CuO (space group P42/mmc) by r2SCAN meta-GGA -> formation energy from the elements -0.76 eV per atom [experimental value: CuO (monoclinic, C2/c): formation enthalpy = -157.3 kJ/mol]
CsRbSrSi4 (space group P2_13) by HSE06 hybrid DFT -> theoretical minimum direct energy gap 2.33 eV, theoretical SOC-corrected band gap 2.33 eV
Fe9Ge (001) surface (space group C2) by r2SCAN meta-GGA -> E_surf 2.14 J m⁻²
Sr2LaTaO6 (space group P2_1) by HSE06 hybrid DFT -> theoretical band gap 5.79 eV
ZrCo3Ge3 (space group P2_1/m) by r2SCAN meta-GGA -> formation energy from the elements -0.15 eV per atom
ScRe3Fe8Be4 (space group Pm-3m) by r2SCAN meta-GGA -> magnetic moment 0.00 Bohr magnetons per atom
CrRuO5 (space group P2_1/c) by r²SCAN+rVV10 -> site magnetic moment (max.) 0.89 Bohr magnetons, μ_0M_s 0.00 T, magnitude of the spin polarisation of the Fermi-level density of states 0.00 %
Co3Au2O6 (space group P-3m1) by r²SCAN+U -> formation energy from the elements -0.83 eV per atom
SrScF5 (space group P-1) by r2SCAN meta-GGA -> volume 13.9 A^3/atom
zinc-blende CdO by HSE06 hybrid DFT -> theoretical minimum direct energy gap 0.99 eV [experimental value: CdO (Fm-3m): smallest direct gap = 2.29 eV (polycrystal, optical, degenerate n-type, annealed at 1000 C, Burstein-shifted, photocurrent spectroscopy)]
NiAl3SiN5 (space group P4_2mc) by r2SCAN meta-GGA -> magnetic moment 0.00 Bohr magnetons per atom
Fe3O3(OH)3·H2O (space group P2_12_12_1) by r²SCAN+U+rVV10 -> ρ 3.90 g/cm^3, energy relative to competing phases 18 meV atom⁻¹
Mn3Fe9O16 (space group Pm) by r²SCAN+U -> formation energy from the elements -1.78 eV per atom
Si2N3H (0001) surface (space group P6_3/m) by r²SCAN+rVV10 -> E_surf 1.95 J m⁻²
Ba2V2Se5 (space group Pbam) by r2SCAN meta-GGA -> site magnetic moment (max.) 1.59 Bohr magnetons, μ_0M_s 0.00 T
GaMo3N5 (space group Cmcm) by r2SCAN meta-GGA -> formation energy from the elements -0.45 eV per atom
CsAgCuF5 (space group C2/c) by r²SCAN+U+rVV10 -> max. AM spin splitting 0.25 eV, mean altermagnetic spin-splitting energy ⟨ΔE⟩ 0.055 eV, energy by which the lowest altermagnetic ordering is favored over its best non-AM competitor 3.3 meV per magnetic atom
Sr4Y4Mn2Fe3Zr3O24 (space group P21/c) by r2SCAN meta-GGA (remark: the magnetic order is undecided) -> site magnetic moment (max.) 3.78 Bohr magnetons, μ_0M_s 0.00 T, magnitude of the spin polarisation of the Fermi-level density of states 0.00 %, energy gain of the FM state over the most stable alternative spin configuration -138 meV per magnetic atom
TiTeF8 (space group P2_1) by r²SCAN+rVV10 -> formation energy from the elements -2.96 eV per atom
Fe3VS4 (space group P6_3mc) by r²SCAN+rVV10 -> rigidity modulus 53 GPa, tensile modulus 133 GPa
Sb2Si3S6 (space group P-1) by r2SCAN meta-GGA -> ε∞ (r2SCAN) 6.07
FePd6Ag (space group Fm-3m), (100) surface by r2SCAN meta-GGA -> E_surf 1.61 J m⁻²
Sc4MgSi2 (space group P4/nmm) by r2SCAN meta-GGA -> magnetic moment 0.00 Bohr magnetons per atom
Li6SbH2I (111) surface (space group Fm-3m) by r²SCAN+rVV10 -> E_surf 0.51 J m⁻²